According to ωB97M-V//ωB97X-D3(BJ), gaseous Pt(MeCp)Me (name: methyl(methylcyclopentadienyl)platinum) has a Pt(5d) character of the attached electron's orbital in the anion's rearranged structure of 52 %, a Pt(6s) character of the attached electron's orbital in the anion's rearranged structure of 24 %, a C(2p) character of the attached electron's orbital in the anion's rearranged structure of 22 % and a r_rms of the excess-electron orbital (rearranged anion) of 1.8 angstrom.